formula  space group  case  method  result
RuNiCl6 (ruthenium nickel chloride)  -  ultrathin sheet, +1% biaxial strain in its plane  LDA  EA 5.86 eV
CuC6  P6/mmm  -  PET-OMAD-S (machine-learned potential)  V/N 8.6 Å3/atom
Sn-In compound SnIn  Fd-3m  -  vdW-DF2  formation energy 0.08 eV atom⁻¹
NiZnGa2  P-3m1  at 4 GPa  AM05  total density of states (TDOS) at EF 0.471 states/eV per atom; ⟨vF⟩ 8.377 10⁵ m/s